Simulation summary

compound & symmetry & system & functional & remark & result \\
\hline
TiNi3Si4 & Pm & neutral Ti vacancy, 32-atom cell, from the pure elements & optB88-vdW & doubtful: it includes the strain energy of another functional's geometry & formation energy 1.81 eV \\
In4P3Sb & R3m & (11-20) surface, 4.3 Å film & HSE06 & - & computed smallest direct gap 2.432 eV \\
MgCdZn2Se4 & P3m1 & neutral Cd-on-Mg antisite, 32-atom cell, from the pure elements & PBEsol & - & formation energy 1.32 eV \\
Cd1 Pb4 S5 & I4/m & - & r2SCAN & - & computed smallest direct gap 1.297 eV \\
Cu1 Ge1 Sc1 & P31m & substitutional Si on the Ge site (SiGe) (next to 3 Cu and 6 Sc), 1 in 9 & r2SCAN & - & unit-cell edge length a 6.487 Å; cell length c 3.960 Å; average bond length at the dopant site (9 nearest neighbors) 2.654 Å; relative change in volume per atom -0.412 % \\
ordered In0.75Ga0.25As0.25Sb0.75(11-20) slab & R3m & 11.2 Å film & r2SCAN+D3(BJ) & - & computed Eg 0.74 eV \\
Hf2Cu2Ga & P4/mbm & (101) surface, 13.2 Å film & HSE06 & - & density of states within about 0.2 eV of the Fermi energy 0.470 states/eV per atom \\
Ag1 Al1 Ga3(10-10) slab & P63mc & 5.1 Å film & PBEsol & doubtful & density of states within about 0.2 eV of the Fermi energy 0.346 states/eV per atom \\
TiAu2 & I4/mmm & Pb substituting for Ti, 1 in 9 & PBEsol+DMFT & - & largest screened d-shell local moment in the paramagnetic phase 0.509 μB; maximum short-time (τ = 0) d-shell moment 1.699 μB \\
Al4 Cu5 & I4/mmm & - & PBEsol & - & cell volume per atom 13.0 Å³/atom \\
Ag2 Ca3 P4 Zn2 & P-3m1 & substitutional Y on the Ca site (YCa) (next to 3 Ag, 6 P and 3 Zn), 1 in 9 & r2SCAN & - & unit-cell edge length a 4.222 Å; cell length c 14.33 Å; average bond length at the dopant site (12 nearest neighbors) 3.122 Å; relative change in volume per atom -0.763 % \\
Fr2 I6 Th1(0001) slab & P-3m1 & 13.7 Å film & r2SCAN & - & valence band maximum below the vacuum level 6.15 eV \\
Au1 Ir1 La3 & Cmcm & neutral vacancy on the Ir sublattice (VIr), 30-atom cell & r2SCAN+SOC & - & density of states within about 0.4 eV of the Fermi energy 1.017 states/eV per atom \\
In6 Mg6 Sr1 & C2/m & neutral vacancy on the Mg sublattice (VMg) (site 3 of 3), 26-atom cell & TM & - & density of states within about 0.4 eV of the Fermi energy 0.433 states/eV per atom \\
Pb2 S1 Se2 Sn1 & Imm2 & - & PET-OMAD-S (machine-learned potential) & without LO-TO splitting & highest-frequency Γ mode without LO–TO splitting 168 cm⁻¹ \\
Al3 As4 Ga4 P3 & R3m & neutral vacancy on the As sublattice (VAs) (site 3 of 4), 42-atom cell & LDA & doubtful: the moment doesn't fit the electron count, so bands are partly filled on this k-mesh & computed largest gap near EF 0.463 eV; computed highest occupied to lowest unoccupied eigenvalue gap 0.000 eV \\
Hf4 In1 Sn1(101) slab & P4/mcc & 8.6 Å film & SevenNet-0 (machine-learned potential) & - & γ_surf 1.25 J/m^2 \\
InSnBi & F-43m & (110) surface, 12.9 Å film & SG4 & - & density of states within about 0.2 eV of the Fermi energy 0.439 states/eV per atom \\
La3CrAlS7 & P63 & neutral O interstitial, 24-atom cell & HSE06 & doubtful & computed largest gap near EF 1.812 eV \\
Hf1 Ni3 Zn2 & P-3m1 & substitutional In on the Zn site (InZn) (next to 3 Hf, 8 Ni and 3 Zn), 1 in 12 & r2SCAN+rVV10 & doubtful & ΔE_sub 0.27 eV \\
In1 Sn3 & P63/mmc & - & PET-OMAD-S (machine-learned potential) & - & cell volume per atom 26.1 Å³/atom \\
tetragonal LaVO4 & I41/amd & Cu substituting for V, 1 in 6 & vdW-DF-C09 & - & cell spin magnetic moment 0.001 μB; maximum local spin moment 0.000 μB \\
La2 O6 Pb1 Sn1 & R3 & - & PBEsol & - & conduction-band effective mass 1.58 m_e \\
Cu2ZnSiSSe3 & Cm & (010) surface, 7.7 Å film & r2SCAN & - & γ_surf 0.55 J/m^2 \\